First-principles data

r2SCAN with HSE06 band edges predicts that a missing O atom (v_O) in Bi2SrO6 in P-31m, #162 has an emission FWHM at 300 K for hole capture in charge state +1 of 0.54 eV.

r2SCAN with HSE06 band edges gives interstitial Ag in CaAg2O4 in I41/a (remark: further charges may be stable) an emission FWHM at 300 K for hole capture in charge state +1 of 0.31 eV.